When the reaction MoCl5 → MoCl4* + Cl* at a full inhibitor layer of 1-hexyne (bound by BuCCH → C6H9* + ½ H2; 5.4 per nm²) on bare W(110) (1.48 nm² cell, gas at 10 Pa) is calculated with transition-state theory on rev-vdW-DF2//r2SCAN+rVV10 (remark: not checked against measurements; an unconfirmed saddle; the adsorbed precursor is ionized, so this holds only at about one per cell; the product can fall back, so it assumes a further step that takes 1 s; the top may be a constrained point on the way into the layer; with estimated vibrations), the log10(net TOF / s⁻¹) at 250 °C, without competing reactions is -17.0, the log10(net TOF / s⁻¹) at 400 °C, without competing reactions is -16.3 and the log10(net TOF / s⁻¹) at 550 °C, without competing reactions is -15.8.